Computed values

1. ZnFe7N2 (I4/mmm): PET-OMat-S (machine-learned potential) C44 37.67 GPa, νH 0.353, vL (polycrystal) 5.809 km s⁻¹, vt (polycrystal) 2.766 km s⁻¹, Debye temperature from elastic wave velocities 414.6 K
2. tetragonal Sr4Ag2N (I4/mmm): PET-OMat-S (machine-learned potential) C44 4.76 GPa, νH 0.333, vL (polycrystal) 3.141 km s⁻¹, vt (polycrystal) 1.573 km s⁻¹, Debye temperature from elastic wave velocities 166.3 K